{"compound": "amorphous indium gallium zinc oxide with an atomic ratio of In:Ga:Zn = 3:1:1", "system": "O atom (of those within 4 Å) whose 1s level changes most at an O vacancy holding one H (charge +1)", "method": "HSE06 ΔSCF on r2SCAN geometries", "remark": "not checked against measurements; a learned potential made the glass; some sites include a lasting rearrangement of the glass", "1-standard-deviation spread of the O 1s XPS chemical shift over 24 sites [eV]": 0.47}
{"compound": "amorphous In-Ga-Zn oxide (In:Ga:Zn = 5:1:3)", "system": "O atom (of those within 4 Å) whose 1s level changes most at interstitial H (charge -1)", "method": "HSE06 ΔSCF on r2SCAN geometries", "remark": "not checked against measurements; a learned potential made the glass; some sites include a lasting rearrangement of the glass; most sites probably have a lower form", "1-standard-deviation spread of the O 1s XPS chemical shift over 24 sites [eV]": 0.38}
{"compound": "amorphous In-Zn oxide (In:Zn = 5:1)", "system": "hydroxyl's O at interstitial H (charge +1)", "method": "HSE06 ΔSCF on r2SCAN geometries", "remark": "a learned potential made the glass; some sites include a lasting rearrangement of the glass", "1-standard-deviation spread of the O 1s XPS chemical shift over 28 sites [eV]": 0.33}
{"compound": "low-density a-InGaZnO4 model with ρ = 4.75 g·cm⁻³", "system": "O atom (of those within 4 Å) whose 1s level changes most at an O vacancy (charge +2)", "method": "HSE06 ΔSCF on r2SCAN geometries", "remark": "not checked against measurements; a learned potential made the glass; some sites aren't minima in HSE06; some sites include a lasting rearrangement of the glass", "1-standard-deviation spread of the O 1s XPS chemical shift over 36 sites [eV]": 0.37}
{"compound": "In2O3 (amorphous)", "system": "hydroxyl's O at interstitial H (charge +1)", "method": "LAK ΔSCF on r2SCAN geometries", "remark": "a learned potential made the glass; some sites aren't minima in HSE06; some sites include a lasting rearrangement of the glass", "1-standard-deviation spread of the O 1s XPS chemical shift over 29 sites [eV]": 0.38}
{"compound": "amorphous oxide of In and Zn in the atomic ratio 1:5", "system": "O atom (of those within 4 Å) whose 1s level changes most at an O vacancy holding one H (charge -1; with two electrons trapped on metals)", "method": "LAK ΔSCF on r2SCAN geometries", "remark": "not checked against measurements; a learned potential made the glass; most sites may ionize in a larger cell; some sites include a lasting rearrangement of the glass; most sites are probably less stable than at charge +1", "1-standard-deviation spread of the O 1s XPS chemical shift over 19 sites [eV]": 0.30}
{"compound": "amorphous indium gallium zinc oxide with an atomic ratio of In:Ga:Zn = 1:2:1", "system": "O atom (of those within 4 Å) whose 1s level changes most at an O vacancy (charge +2)", "method": "HSE06 ΔSCF on r2SCAN geometries", "remark": "not checked against measurements; a learned potential made the glass; some sites aren't minima in HSE06; some sites include a lasting rearrangement of the glass", "1-standard-deviation spread of the O 1s XPS chemical shift over 34 sites [eV]": 0.45}
{"compound": "amorphous indium gallium zinc oxide with an atomic ratio of In:Ga:Zn = 1:3:6", "system": "O atom (of those within 4 Å) whose 1s level changes most at interstitial H (charge -1)", "method": "HSE06 ΔSCF on r2SCAN geometries", "remark": "not checked against measurements; a learned potential made the glass; some sites include a lasting rearrangement of the glass; most sites probably have a lower form", "1-standard-deviation spread of the O 1s XPS chemical shift over 32 sites [eV]": 0.48}
{"compound": "amorphous oxide of In and Zn in the atomic ratio 1:2", "system": "hydroxyl's O at interstitial H (charge +1)", "method": "LAK ΔSCF on r2SCAN geometries", "remark": "a learned potential made the glass; some sites aren't minima in HSE06; some sites include a lasting rearrangement of the glass", "1-standard-deviation spread of the O 1s XPS chemical shift over 27 sites [eV]": 0.42}
{"compound": "amorphous indium gallium zinc oxide with an atomic ratio of In:Ga:Zn = 1:1:2", "system": "hydroxyl's O at interstitial H (charge -1; with two electrons trapped on metals)", "method": "HSE06 ΔSCF on r2SCAN geometries", "remark": "a learned potential made the glass; most sites may ionize in a larger cell; some sites aren't minima in HSE06; most sites include a lasting rearrangement of the glass; most sites are probably less stable than at charge +1", "1-standard-deviation spread of the O 1s XPS chemical shift over 33 sites [eV]": 0.45}
{"compound": "amorphous oxide of In and Zn in the atomic ratio 1:1", "system": "O atom (of those within 4 Å) whose 1s level changes most at interstitial H (charge -1)", "method": "HSE06 ΔSCF on r2SCAN geometries", "remark": "not checked against measurements; a learned potential made the glass; some sites may ionize in a larger cell; some sites aren't minima in HSE06; some sites include a lasting rearrangement of the glass; most sites probably have a lower form", "1-standard-deviation spread of the O 1s XPS chemical shift over 29 sites [eV]": 0.34}
{"compound": "amorphous In-Ga-Zn oxide (In:Ga:Zn = 3:2:1)", "system": "hydroxyl's O at interstitial H (charge +1)", "method": "r2SCAN ΔSCF", "remark": "a learned potential made the glass; some sites include a lasting rearrangement of the glass", "1-standard-deviation spread of the O 1s XPS chemical shift over 32 sites [eV]": 0.36}